First-principles data

Al$_{3}$RuO$_{6}$ (space group R$\bar{3}$)
functional: r2SCAN
calculated density: 5.10 g/cm³
signed distance to the hull of all other phases (positive above): 77 meV/atom
E$_{coh}$: 6.08 eV/atom

Cs$_{2}$WSiN$_{4}$ (space group F$\bar{4}$3m)
functional: r2SCAN
cell volume per atom: 17.8 Å3/atom

KPb$_{2}$V$_{3}$O$_{12}$ (space group R$\bar{3}$c), element: O
functional: r2SCAN+U
energy to create one oxygen vacancy on a crystal facet: 0.55 eV

NaTl$_{4}$Nb$_{3}$O$_{14}$ (space group R$\bar{3}$m)
functional: HSE06
calculated min. direct gap: 2.52 eV
calculated E$_{g}$ (with SOC): 2.04 eV